DFT results

I⁺ fragment ion production via e⁻ + GeFI → GeF + I⁺ + 2e⁻ in the gas phase | ωB97M-V//ωB97X-D3(BJ) (remark: not checked against measurements) | thermochemical threshold energy at 0 K 13.09 eV
monoclinic HfO2 in P21/c, W on Hf's site, net spin 0 μB at charge +2 and 1 μB at charge +1 | HISS (remark: the host also self-traps holes; such values missed their lab check) | vertical emission energy if radiative (hole capture at charge +1) 2.15 eV | vertical photoionization energy (hole release from charge +2) 4.14 eV
α-cristobalite SiO2 (101) with silanol number αOH = 4.9 nm⁻² (single silanols), C atom (in C4H8O; bonded to 2 H and 2 C; one of 2 alike) of reacted butanal (turned into C4H9O2 (with OH from the slab, on Si)), areal coverage of 0.61 per square nanometer | r2SCAN ΔSCF on r2SCAN+rVV10 geometries (remark: not checked against measurements; other products may be lower) | core-level C 1s binding-energy shift (relative to C bonded to 2 H and 2 C in gaseous butanal, 1.52 and 1.52 Å from its heavy neighbours) -0.74 eV | initial-state part of the C 1s shift (relative to C bonded to 2 H and 2 C in gaseous butanal, 1.52 and 1.52 Å from its heavy neighbours) 0.04 eV | final-state (screening) part of the C 1s shift (relative to C bonded to 2 H and 2 C in gaseous butanal, 1.52 and 1.52 Å from its heavy neighbours) -0.78 eV
Ge on Ga's site in free-standing monolayer GaTe | HSE06 (remark: not checked against measurements) | formation energy when neutral (from diamond-structure Ge and solid Ga) 1.66 eV
GaN in P6_3mc, #186, substitutional Ti on the Ga site at the (0001) extrinsic stacking fault, q = +1 | r2SCAN | Bader charge of Ti (on the site nearest the fault plane) 2.04 e | distance from Ti to its nearest atom (on the site nearest the fault plane) 1.926 Å | Bader charge of Ti (far from the fault) 2.05 e | distance from Ti to its nearest atom (far from the fault) 1.929 Å
an O vacancy with 2 N in place of 2 O beside it near the interface of amorphous Al2O3 on amorphous InGaZnO4, 2.4 Å into the amorphous InGaZnO4 from interface 1 | r2SCAN (remark: one site in one model; a metastable level in HSE06; the glass itself may hold the carrier; a nearby site is lower; a lower state of another sort isn't counted; the defect moves or rebonds away from this site; includes a wider rearrangement of the stack; the same calculation in HSE06 missed its lab check) | transition level above valence band of amorphous InGaZnO4 (+3/+2) 1.48 eV | transition level above valence band of amorphous InGaZnO4 (+1/0) 0.27 eV
low-density amorphous InGaZnO4 (5.53 g/cm³), O atom (bonded to 2 In and 1 Ga; 2.03 Å from the defect) at interstitial H (charge -1; as a hydroxyl; nearest metals In at 2.6 Å, Ga at 2.6 Å, Ga at 3.1 Å, In at 3.3 Å and Ga at 3.4 Å) | r2SCAN (remark: such values missed their lab check; a learned potential made the glass; metals trap two of the electrons, and in HSE06 such forms are almost never as stable as charge +1) | quadrupole coupling C_Q of ¹⁷O -3.23 MHz | field-gradient asymmetry η 0.88
Ir(EtCp)(cod) adsorbed on Ir(111), cod: 1,5-cyclooctadiene | rev-vdW-DF2 | zero-point energy change on adsorption -0.01 eV | net Bader charge on the adsorbate 0.36 e | work function change on adsorption (one adsorbate per 1.61 nm²) -1.56 eV | highest harmonic wavenumber of the adsorbate 3129 cm-1
amorphous In-Ga-Zn-O (In:Ga:Zn = 1:3:6), O atom (neighbours Ga at 1.84 Å (which has 4 O), Zn at 2.04 Å (4 O), Zn at 2.06 Å (4 O), In at 2.20 Å (6 O); 3.68 Å from the defect) at an O vacancy (charge +2; the missing O was bonded to 2 In, 1 Ga and 1 Zn; nearest metals In at 2.0 Å, Zn at 2.2 Å, Ga at 2.3 Å, In at 2.7 Å and Zn at 3.3 Å) | HSE06 ΔSCF on r2SCAN geometries (remark: not checked against measurements; a learned potential made the glass; includes a lasting rearrangement of the glass; without the cell's charged background, about 0.2 eV higher per unit of positive charge) | core-level O 1s binding-energy shift (relative to its element's mean in the defect-free film) 0.30 eV
(2×1) phase of H-covered Si(001), reaction SiCl2(g) + H* → SiHCl2* (insertion in a surface bond) at a surface Ge atom next to Ge, 2.36 nm² simulation cell | transition-state theory on rev-vdW-DF2//r2SCAN+rVV10 (remark: not checked against measurements) | log10 of the rate of crossing the barrier in s⁻¹ (from the gas at 1 Torr, per free site, 400 °C) 0.5 | log10 of the rate of crossing the barrier in s⁻¹ (from the gas at 1 Torr, per free site, 600 °C) 0.8 | log10 of the rate of crossing the barrier in s⁻¹ (from the gas at 1 Torr, per free site, 800 °C) 1.1 | log10 of the rate of crossing the barrier in s⁻¹ (from the gas at 1 Torr, per free site, 1000 °C) 1.3 | log10 of the rate constant of crossing the barrier in s⁻¹ (from the adsorbed state, 400 °C) 8.0 | log10 of the rate constant of crossing the barrier in s⁻¹ (from the adsorbed state, 600 °C) 9.1
gaseous BCl2(OH)⁻, doublet, anion of: dichloro(hydroxy)borane | ωB97X-D3(BJ) (remark: the ion is at best metastable) | highest Hirshfeld spin population on one Cl atom 0.12 | Hirshfeld spin population on the hydroxo ligand 0.11
gaseous GaBr3(NH2Me) | PBE0-D3(BJ) | Ga-Br distance (centre to ligand) 2.299 Å | Ga-N distance (centre to ligand) 2.055 Å | intrinsic atomic orbital charge on the central Ga 0.59 e | Bader charge on the central Ga 1.49 e
CH3N(C)CH2CNCH* → CH3N(C)CH2CNC* + H* on Ni(111) | harmonic transition-state theory on rev-vdW-DF2 (remark: this method missed its lab check on barriers) | log10 of the forward rate constant in s⁻¹ (200 °C) 8.8 | log10 of the forward rate constant in s⁻¹ (300 °C) 9.5 | log10 of the forward rate constant in s⁻¹ (400 °C) 10.1 | log10 of the backward rate constant in s⁻¹ (300 °C, per site at unit coverages) 7.1
MgCp2 adsorbed on bare MgO(100), 0.71 intact molecules per nm² | RPBE-D3//r2SCAN+rVV10 (remark: not checked against measurements) | adsorption energy (negative if bound) -0.64 eV
polar orthorhombic Hf0.5Zr0.5O2 (space group 29) with cation-site Ba at 3.12% and compensating O vacancies on 1.56% of the O sublattice, (111) layer biaxially strained by -2%, one Zr16Hf15BaO63 quasirandom cell, no configurational averaging | r2SCAN+rVV10 | effective coordination number of O 3.3 | mean bond length of O 2.123 Å
amorphous In-Ga-O with In:Ga = 1:2, Ga atom (bonded to 4 O; 3.71 Å from the defect) at interstitial H (charge -1; as H on metal; nearest metals In at 1.8 Å, Ga at 1.9 Å, Ga at 3.2 Å, In at 3.3 Å and Ga at 3.7 Å) | r2SCAN (remark: such values missed their lab check; a learned potential made the glass; usually not the lowest form at this charge) | quadrupole coupling C_Q of ⁷¹Ga 20.7 MHz | field-gradient asymmetry η 0.86